Calculated properties

Q: What does the learned potential PET-MAD (on structures that it relaxed and DFT didn't) give for KTaO3 (potassium tantalum oxide) [Ima2] (ion: K, by: vacancy)?
A: The MLIP energy barrier for potassium migration via the vacancy mechanism is 0.49 eV and the activation energy for potassium migration in all three dimensions by the vacancy mechanism, from a machine-learned interatomic potential is 0.51 eV.